Calculated properties

DFT (r2SCAN) run on Pb2CdGd2 (space group P4/mbm, tetragonal) finished: density = 9.90 g/cm³, cohesive energy = 3.44 eV/atom, states at Fermi level = 0.32 per eV per atom
DFT (r2SCAN) run on Sn2AlNaS6 (space group Fdd2, orthorhombic) finished: density = 2.96 g/cm³, energy above competing phases = 39 meV/atom, cohesive energy = 3.70 eV/atom
DFT (r2SCAN) run on Zn3H2Cl4 (space group C222, orthorhombic) finished: density = 2.86 g/cm³, energy above competing phases = 36 meV/atom, cohesive energy = 2.47 eV/atom
DFT-PBE run on Ir2PaLu (space group Amm2, orthorhombic) finished: density = 15.79 g/cm³, energy above competing phases = -12 meV/atom, cohesive energy = 7.35 eV/atom, states at Fermi level = 0.86 per eV per atom